With r2SCAN meta-GGA, we obtain for monoclinic ordered ScZr0.75Ti0.25In (space group C2/m, #12) an average bond length from Zr to its 14 closest atoms of 3.257 Å and an average bond length from Ti to its 14 closest atoms of 3.233 Å.
Calculations on monoclinic ordered Hf0.5Zr0.5Au2CuZn2 (space group C2/m, #12) with r2SCAN meta-GGA yield an average bond length from Zr to its 14 closest atoms of 3.013 Å and an average bond length from Hf to its 14 closest atoms of 2.980 Å.